In1 O3 Sb1(11-20) slab in R3m, No. 160, t_film = 5.9 Å
functional: r2SCAN
remark: doubtful: it includes the strain energy of another functional's geometry
surface energy: 0.97 J/m²